1. IrLiSiTi [F$\bar{4}$3m, No. 216]: r²SCAN shifted to the HSE06 gap α at 589 nm (direct transitions only) 0.00 per μm, maximum theoretical PV efficiency for a 0.5-micrometer-thick absorber (direct absorption only) 10.0 %
2. AlHfIrZn [F$\bar{4}$3m, No. 216]: r²SCAN shifted to the HSE06 gap α at 589 nm (direct transitions only) 76 per μm, maximum theoretical PV efficiency for a 0.5-micrometer-thick absorber (direct absorption only) 4.4 %
3. Hg2Sb2O7 [Fd-3m]: r²SCAN shifted to the HSE06 gap α at 589 nm (direct transitions only) 0.36 per μm, maximum theoretical PV efficiency for a 0.5-micrometer-thick absorber (direct absorption only) 8.9 %
4. K$_{2}$Pt [Fm$\bar{3}$m, No. 225]: r²SCAN shifted to the HSE06 gap + spin-orbit coupling α at 589 nm (direct transitions only) 8.3 per μm, maximum theoretical PV efficiency for a 0.5-micrometer-thick absorber (direct absorption only) 23.6 %
5. AgBa$_{2}$Bi [Fm$\bar{3}$m, No. 225]: r²SCAN shifted to the HSE06 gap + spin-orbit coupling α at 589 nm (direct transitions only) 39 per μm, maximum theoretical PV efficiency for a 0.5-micrometer-thick absorber (direct absorption only) 2.1 %
6. AlMo$_{4}$Se$_{8}$ [F$\bar{4}$3m, No. 216]: r²SCAN shifted to the HSE06 gap α at 589 nm (direct transitions only) 2.5 per μm, maximum theoretical PV efficiency for a 0.5-micrometer-thick absorber (direct absorption only) 21.9 %
7. KAu3TiSe4 [P-43m]: r²SCAN+rVV10 shifted to the HSE06 gap α at 589 nm (direct transitions only) 6.1 per μm, maximum theoretical PV efficiency for a 0.5-micrometer-thick absorber (direct absorption only) 12.4 %
8. BaLaMnH6 [F-43m]: r²SCAN shifted to the HSE06 gap α at 589 nm (direct transitions only) 4.1 per μm, maximum theoretical PV efficiency for a 0.5-micrometer-thick absorber (direct absorption only) 16.9 %
9. Ag$_{3}$TaTe$_{4}$ [P$\bar{4}$3m, No. 215]: r²SCAN+rVV10 shifted to the HSE06 gap α at 589 nm (direct transitions only) 0.00 per μm, maximum theoretical PV efficiency for a 0.5-micrometer-thick absorber (direct absorption only) 10.0 %
10. F$_{6}$ScU [Fm$\bar{3}$m, No. 225]: r²SCAN+U shifted to the HSE06 gap α at 589 nm (direct transitions only) 0.00 per μm, maximum theoretical PV efficiency for a 0.5-micrometer-thick absorber (direct absorption only) 7.9 %
11. FrPaTe3 [Pm-3m]: r²SCAN+rVV10 shifted to the HSE06 gap α at 589 nm (direct transitions only) 19 per μm, maximum theoretical PV efficiency for a 0.5-micrometer-thick absorber (direct absorption only) 27.1 %
12. K$_{3}$NbTe$_{4}$ [I$\bar{4}$3m, No. 217]: r²SCAN+rVV10 shifted to the HSE06 gap α at 589 nm (direct transitions only) 11 per μm, maximum theoretical PV efficiency for a 0.5-micrometer-thick absorber (direct absorption only) 30.5 %